{"compound": "Si on Ga's site with added H near the interface of Si3N4 on the polar faces of GaN", "system": "at a depth of 0.8 Å in GaN, measured from interface 1 between its Ga face (0001) and Si3N4", "method": "HSE06 hybrid DFT", "remark": "one site in one model; its depth differs with its charge; this method missed its lab check", "transition level above valence band of GaN (+2/0) [eV]": 2.73}
{"compound": "nitrogen vacancy near the HfO2/GaN(0001) interface", "system": "0.9 Å into GaN from interface 2, N-face GaN (000-1) / HfO2, mixed 3 Ga, 1 Hf coordination", "method": "HSE06 hybrid DFT", "remark": "one site in one model; a metastable level; the defect moves or rebonds away from this site; includes a wider rearrangement of the stack; this method missed its lab check", "transition level above valence band of GaN (+3/+2) [eV]": 3.08, "transition level below conduction band of GaN (+3/+2) [eV]": 0.13, "transition level above valence band of amorphous HfO2 (+3/+2) [eV]": 3.76, "transition level below conduction band of amorphous HfO2 (+3/+2) [eV]": 1.80, "transition level above valence band of GaN (+2/+1) [eV]": 2.98, "transition level below conduction band of GaN (+2/+1) [eV]": 0.23}
{"compound": "S at the N site near the SiO2-on-GaN polar-face interfaces", "system": "at a depth of 3.9 Å in GaN, measured from interface 1 between its Ga face (0001) and SiO2", "method": "TASK", "remark": "one site in one model; the same calculation in HSE06 missed its lab check", "transition level above valence band of GaN (+1/-1) [eV]": 2.86}
{"compound": "Al vacancy in the interfacial region of pseudomorphic Al0.25Ga0.75N on GaN(0001)", "system": "in Al0.25Ga0.75N, 4.2 Å from interface 1 (GaN (0001), Ga face, against Al0.25Ga0.75N), 4 N first neighbours", "method": "HSE06 hybrid DFT", "remark": "one site in one model; a metastable level; the defect moves or rebonds away from this site; a broken-symmetry spin state; this method missed its lab check", "transition level above valence band of GaN (+2/+1) [eV]": 1.07, "transition level below conduction band of GaN (+2/+1) [eV]": 2.15, "transition level above valence band of Al0.25Ga0.75N (+2/+1) [eV]": 1.24, "transition level below conduction band of Al0.25Ga0.75N (+2/+1) [eV]": 2.47}
{"compound": "Si on Ga's site with added H near the interface of Al2O3 on GaN(0001)", "system": "6.1 Å into the GaN from interface 1, the Ga face, (0001), of GaN against Al2O3", "method": "r2SCAN meta-GGA", "remark": "one site in one model; a metastable level in HSE06; the passivant doesn't stay bonded at the defect; the same calculation in HSE06 missed its lab check", "transition level above valence band of GaN (+1/0) [eV]": 0.88}
{"compound": "interstitial O near the interface of Al2SiO5 on GaN(0001)", "system": "5.4 Å into the GaN from interface 2, the N face, (000-1), of GaN against Al2SiO5, bonded to 4 Ga at charge +2, bonded to 3 Ga at charge -2", "method": "HISS", "remark": "one site in one model; a metastable level in HSE06; the same calculation in HSE06 missed its lab check", "transition level above valence band of GaN (-1/-2) [eV]": 2.54}